Simulation summary

formula	lab value	method	orientation-averaged shear modulus G [GPa]	E (polycrystalline average) [GPa]	orientation-averaged Poisson's ratio	elastic constant C11 [GPa]	elastic constant C12 [GPa]	elastic constant C13 [GPa]
BGO (bismuth germanate)	C11 115.8 GPa (single crystal, 298 K), C12 27 GPa (single crystal, 298 K)	r2SCAN+D4	46.6	111	0.197	127	28.6	28.6